Sb2S3, two-dimensional (2D) nanosheet, uniaxial Δa/a0 = -1.6%, with a the shortest lattice vector / TPSS / E_vac − E_CBM 3.92 eV
As2Se3, sheet, +1.2% biaxial strain in its plane / r²SCAN / E_vac − E_CBM 4.60 eV
TiSn3Se8, two-dimensional (2D) nanosheet, +1.5% in-plane uniaxial strain perpendicular to the shortest lattice vector, other dimensions fixed / r²SCAN+D3(BJ) / E_vac − E_CBM 5.91 eV
WSSe, sheet / DFT-LDA (remark: doubtful) / E_vac − E_CBM 4.19 eV
InBr3, sheet / DFT-LDA / E_vac − E_CBM 4.44 eV
ZrSnSe4, sheet, +1% biaxial strain in its plane / r²SCAN / E_vac − E_CBM 6.24 eV
ordered HfS1.5Se0.5, two-dimensional (2D) nanosheet / HSEsol / E_vac − E_CBM 5.01 eV
CdBr2, sheet, +2% uniaxial strain in its plane, at right angles to a shortest lattice vector, other dimensions held / BLYP / E_vac − E_CBM 4.35 eV